We ran r²SCAN+rVV10 shifted to the HSE06 gap on Ba2(ClO2)4·7H2O [C2/c] and found that its n (λ = 589 nm, E at 54° to c) is 1.62, its refractive index along the b axis at 589 nm is 1.66 and its refractive index for 589 nm light polarised at an angle of 36° to the a-axis is 1.72.

We ran r²SCAN+rVV10 shifted to the HSE06 gap on Ag3InGa8Se14 [Cm, no. 8] and found that its index of refraction at 589 nm almost perpendicular to the ab-plane is 2.89, its refractive index along the b axis at 589 nm is 2.90 and its refractive index for 589 nm light polarised at an angle of 6° to the a-axis is 2.92.

We ran r²SCAN+rVV10 shifted to the HSE06 gap on C12H14N2O5 [P-1, no. 2] and found that its 589 nm index of refraction with vibration direction approximately normal to (100) is 1.53, its refractive index at 589 nm for light polarized at 42° to b is 1.82 and its n (λ = 589 nm, E at 38° to c) is 1.93.

When Ba3CuPu2O9 [C2/m, no. 12] is calculated with r²SCAN shifted to the HSE06 gap, the 589 nm index of refraction with vibration direction approximately normal to (100) is 2.32, the refractive index along the b axis at 589 nm is 2.32 and the n (λ = 589 nm, E at 6° to c) is 2.36.

When Fr2NiPo2 [Immm, no. 71] is calculated with r²SCAN shifted to the HSE06 gap+SOC, the n (E ∥ a, λ = 589 nm) is 4.33, the refractive index along the b axis at 589 nm is 3.44 and the n (E ∥ c, λ = 589 nm) is 2.45.

When CsTl2Sn2Cl7 [Imm2, no. 44] is calculated with r²SCAN+rVV10 shifted to the HSE06 gap, the n (E ∥ a, λ = 589 nm) is 2.32, the refractive index along the b axis at 589 nm is 2.18 and the n (E ∥ c, λ = 589 nm) is 2.12.

When Sr2CdO2Cl2 [C2/m] is calculated with r²SCAN shifted to the HSE06 gap, the n(589 nm, E ⊥ ab) is 1.82, the refractive index along the b axis at 589 nm is 1.83 and the n (E ∥ a, λ = 589 nm) is 1.84.

When RbAcHgO3 [P2_1/m, no. 11] is calculated with r²SCAN shifted to the HSE06 gap, the refractive index for 589 nm light polarised at an angle of 5° to the a-axis is 1.79, the refractive index along the b axis at 589 nm is 1.84 and the index of refraction at 589 nm almost perpendicular to the ab-plane is 2.07.

When BaPtH4 [Immm, no. 71] is calculated with r²SCAN shifted to the HSE06 gap, the n (E ∥ a, λ = 589 nm) is 2.32, the refractive index along the b axis at 589 nm is 2.27 and the n (E ∥ c, λ = 589 nm) is 2.17.

We ran r²SCAN shifted to the HSE06 gap on Li2BiPaO6 [R-3] and found that its ordinary index no at 589 nm (E ⊥ c) is 2.14 and its n (E ∥ c, λ = 589 nm) is 2.20.

When ZnSeO3 (zinc selenite) [P2_1/c, no. 14] is calculated with r²SCAN shifted to the HSE06 gap, the n (λ = 589 nm, E at 23° to c) is 1.79, the refractive index along the b axis at 589 nm is 1.87 and the refractive index for 589 nm light polarised at an angle of 40° to the a-axis is 1.92.

We ran r²SCAN+U shifted to the HSE06 gap on CrPaZrO6 [P-31c] and found that its ordinary index no at 589 nm (E ⊥ c) is 2.31 and its n (E ∥ c, λ = 589 nm) is 2.10.

When CsTbGeS4 [P2_1, no. 4] is calculated with r²SCAN+rVV10 shifted to the HSE06 gap, the index of refraction at 589 nm almost perpendicular to the ab-plane is 2.22, the refractive index along the b axis at 589 nm is 2.28 and the refractive index for 589 nm light polarised at an angle of 8° to the a-axis is 2.33.

We ran r²SCAN shifted to the HSE06 gap on Li2Cu2PoO6 [C2/m] and found that its index of refraction at 589 nm almost perpendicular to the ab-plane is 2.10, its refractive index for 589 nm light polarised at an angle of 8° to the a-axis is 2.21 and its refractive index along the b axis at 589 nm is 2.61.

We ran r²SCAN shifted to the HSE06 gap on K2Li2PdO4 [C2/m, no. 12] and found that its n (λ = 589 nm, E at 5° to c) is 2.08, its 589 nm index of refraction with vibration direction approximately normal to (100) is 2.32 and its refractive index along the b axis at 589 nm is 2.40.

When LaPS4 [P2_1/c, no. 14] is calculated with r²SCAN+rVV10 shifted to the HSE06 gap, the 589 nm index of refraction with vibration direction approximately normal to (100) is 2.28, the refractive index along the b axis at 589 nm is 2.36 and the n (λ = 589 nm, E at 6° to c) is 2.42.

We ran r²SCAN+U shifted to the HSE06 gap on Co2PaReO8 [Cmmm] and found that its n (E ∥ a, λ = 589 nm) is 3.02, its refractive index along the b axis at 589 nm is 2.70 and its n (E ∥ c, λ = 589 nm) is 3.04.

When CaAu2F8 [I422] is calculated with r²SCAN shifted to the HSE06 gap, the ordinary index no at 589 nm (E ⊥ c) is 1.62 and the n (E ∥ c, λ = 589 nm) is 1.74.

When K2BiInBr6 [R3, no. 146] is calculated with r²SCAN+rVV10 shifted to the HSE06 gap, the ordinary index no at 589 nm (E ⊥ c) is 2.43 and the n (E ∥ c, λ = 589 nm) is 2.37.

When K4U5O15(TeO3)2 [P-1, no. 2] is calculated with r²SCAN shifted to the HSE06 gap+SOC, the refractive index at 589 nm for light polarized at 38° to b is 1.90, the refractive index at 589 nm for light polarized at 52° to b is 1.93 and the refractive index for 589 nm light polarised at an angle of 32° to the a-axis is 1.97.

We ran r²SCAN shifted to the HSE06 gap on Dy2O2(CN2) [P-3m1, no. 164] and found that its ordinary index no at 589 nm (E ⊥ c) is 1.86 and its n (E ∥ c, λ = 589 nm) is 2.22.

We ran r²SCAN+U shifted to the HSE06 gap on beta-FeMoO4 [C2/m] and found that its n(589 nm, E ⊥ ab) is 2.24, its n (E ∥ a, λ = 589 nm) is 2.27 and its refractive index along the b axis at 589 nm is 2.30.

We ran r²SCAN+U+rVV10 shifted to the HSE06 gap on Cr(NH3)4ICl2 [C2/m, no. 12] and found that its n (λ = 589 nm, E at 34° to c) is 1.74, its refractive index along the b axis at 589 nm is 1.75 and its refractive index for 589 nm light polarised at an angle of 15° to the a-axis is 1.84.

When LaCoTeO6 [P312, no. 149] is calculated with r²SCAN+U shifted to the HSE06 gap, the ordinary index no at 589 nm (E ⊥ c) is 2.05 and the n (E ∥ c, λ = 589 nm) is 1.99.